Formula & Symmetry & Method & Result \\
\hline
Ti$_6$Pt$_7$Al$_{16}$ & No. 225 & DFT (r2SCAN) & ⟨V$_{Bader}$⟩(Ti) 12.8 Å3; ⟨V$_{Bader}$⟩(Pt) 36.0 Å3; ⟨V$_{Bader}$⟩(Al) 7.5 Å3 \\
yttrium heptatantalate (YTa$_7$O$_{19}$) & No. 188 & DFT (r2SCAN) & ⟨V$_{Bader}$⟩(Y) 13.4 Å3; ⟨V$_{Bader}$⟩(Ta) 8.9 Å3; ⟨V$_{Bader}$⟩(O) 13.2 Å3 \\
K4PdP2S8 & P-1 & r²SCAN+rVV10 & ⟨V$_{Bader}$⟩(K) 21.3 Å3; ⟨V$_{Bader}$⟩(Pd) 19.5 Å3; ⟨V$_{Bader}$⟩(P) 10.4 Å3; ⟨V$_{Bader}$⟩(S) 31.8 Å3 \\
BaIn$_{11}$Sn & No. 12 & DFT (r2SCAN) & ⟨V$_{Bader}$⟩(Ba) 30.9 Å3; ⟨V$_{Bader}$⟩(In) 28.0 Å3; ⟨V$_{Bader}$⟩(Sn) 30.1 Å3 \\
YPd$_4$Au$_8$ & No. 139 & DFT (r2SCAN) & ⟨V$_{Bader}$⟩(Y) 15.6 Å3; ⟨V$_{Bader}$⟩(Pd) 15.3 Å3; ⟨V$_{Bader}$⟩(Au) 19.8 Å3 \\
Sc3Ag2Al7 & R-3m & DFT (r2SCAN) & ⟨V$_{Bader}$⟩(Sc) 13.0 Å3; ⟨V$_{Bader}$⟩(Ag) 24.7 Å3; ⟨V$_{Bader}$⟩(Al) 17.9 Å3 \\
LaRuP & No. 198 & DFT (r2SCAN) & ⟨V$_{Bader}$⟩(La) 21.9 Å3; ⟨V$_{Bader}$⟩(Ru) 21.0 Å3; ⟨V$_{Bader}$⟩(P) 19.3 Å3 \\
C$_{22}$H$_{28}$N$_6$O$_8$Zn & No. 2 & r²SCAN+rVV10 & ⟨V$_{Bader}$⟩(N) 12.9 Å3; ⟨V$_{Bader}$⟩(H) 4.6 Å3; ⟨V$_{Bader}$⟩(Zn) 9.1 Å3; ⟨V$_{Bader}$⟩(C) 8.9 Å3; ⟨V$_{Bader}$⟩(O) 17.5 Å3 \\